Within rev-vdW-DF2, the reaction ZrF4* + SiI3* → ZrF3* + SiFI3* on Si-terminated ZrSi2(021) (axes c < a < b) (remark: further bonds break past the saddle) is found to have a Zr–F distance in the transition state, breaking bond of 3.00 Å, a F–Si distance in the transition state, forming bond of 2.13 Å, an imaginary frequency of the transition state (magnitude, rigid slab) of 209 cm⁻¹, a q_Bader(ads) at the TS of -1.06 e and a ΔZPE‡ (forward) of -0.03 eV.